compound, system, theory, remark, "adsorption energy, defined as E(adsorbate/surface) − E(surface) − E(free adsorbate) [eV]"
SiMe3(NMe2) adsorbed on bare monoclinic ZrO2(001), "coverage 0.93 per nm², intact", RPBE-D3//r2SCAN+rVV10, "not checked against measurements; the surface is metastable, as it has a lower form; a bond of the surface opens", -1.40